Computed values

a learned potential (on structures that it relaxed and DFT didn't) gives NaSr3SbO6 (space group R-3c) (ion: Na, by: vacancy, directions: 1) a Na vacancy migration barrier along the lowest-energy path (machine-learning potential) of 4.31 eV.